First-principles data

Q: What does PBEsol give for ordered MgZr0.5Ti0.5O3 (space group P4/mmm, tetragonal) (remark: without LO-TO splitting)?
A: The highest optical phonon frequency at Γ is 896 cm^-1.

Task: estimate the r2SCAN result for Co4TiAl3 (space group Im-3m, cubic) (fixed Co4Al3Fe cell).
Answer: magnetic moment per atom 0.12 Bohr magnetons per atom

Task: estimate the PBE+D3(BJ) result for In2Ga3Sb5 (space group R3m).
Answer: theoretical bandgap energy 0.00 eV
As measured, Ga0.6In0.4Sb (alloy, F-43m) has a band gap of 0.4 eV (polycrystal, 300 K, electrical and optical).

Task: estimate the PBEsol result for TaW2N3 (space group Cm, monoclinic) (fixed TaNb2N3 cell).
Answer: DOS within ~0.2 eV of E_F 0.445 states/eV per atom

Task: estimate the GLLB-SC result for ordered MgSe0.75Te0.25 (space group P3m1, trigonal) (uniaxial strain ε = +1.6% along [1-100]).
Answer: theoretical E_g (direct) 3.471 eV

Task: estimate the GFN1-xTB (tight binding) result for In3P2As (space group P3m1).
Answer: mean atomic volume 27.0 Å3/atom

Task: estimate the PBE result for YGaN2 (space group P3m1) (on the lattice of InGaN2).
Answer: mean NN distance 1.996 Å and average Y-site bond length (4 nearest neighbors) 2.167 Å

Task: estimate the GFN1-xTB (tight binding) result for SnSi4Ge5 (space group Cm) (+3.6% biaxial strain in the (010) plane, other dimensions held).
Answer: E_strain 29.93 meV atom⁻¹ and mean biaxial stress (tension positive) 4.986 GPa

Task: estimate the LDA (VWN) result for MnCoRh6 (space group P4/mmm, tetragonal) (fixed MnCoPt6 cell).
Answer: magnetic moment per atom 0.76 Bohr magnetons per atom

Q: What does PET-OMAD-S (machine-learned potential) give for Ga2AlP2As (space group P3m1, trigonal)?
A: The lowest zone-centre optic mode frequency (negative when imaginary) is 42.24 cm^-1.

Task: estimate the PBE result for IrMoO5 (space group Amm2, orthorhombic) ((001)-plane biaxial strain: +4.5%) (remark: doubtful).
Answer: E_strain 76.07 meV atom⁻¹

Q: What does PET-OMat-S (machine-learned potential) give for Zr2CrB2 (space group P4/mbm, tetragonal) ((001)-plane biaxial strain: +3%) (remark: not the ground state)?
A: The E_strain is 22.94 meV atom⁻¹ and the mean biaxial stress (tension positive) is 8.913 GPa.

Q: What does PBE+D3(BJ) give for ordered In0.75Ga0.25Se0.5S0.5 (space group P3m1, trigonal)?
A: The electron effective mass is 0.11 mₑ.

Task: estimate the PBE+U result for FeZn3O4 (space group Pmn2_1, orthorhombic).
Answer: highest spin magnetic moment among all atomic sites 3.710 μB

Q: What does AM05 give for Li2Ga5 (space group P4/mbm, tetragonal)?
A: The E_f is -0.18 eV/atom.

Q: What does GW (G0W0@PBE) give for zinc blende AlP (space group F-43m, cubic)?
A: The theoretical bandgap energy is 2.39 eV.
When it is measured, the band gap is 2.45 eV (300 K).